DFT results

## tetragonal InSn2Bi (P4/mmm)
r²SCAN+rVV10 results
resistivity times mean free path along worst axis: 11.3 ×10⁻¹⁶ Ω m²

## Ca3CuGa3Si2 (P-62m)
r2SCAN results
elastic constant (C11): 110 GPa
elastic constant (C12): 41.6 GPa
elastic constant (C13): 33.3 GPa
elastic constant (C33): 140 GPa
elastic constant (C44): 59.8 GPa

## triclinic C12H24CuN10O8 (P-1)
HSE06 results
calculated least direct gap: 4.26 eV

## orthorhombic La2SbS5 (Pbam)
r2SCAN results
elastic constant (C44): 52.2 GPa
elastic constant (C55): 52.3 GPa
elastic constant (C66): 27.2 GPa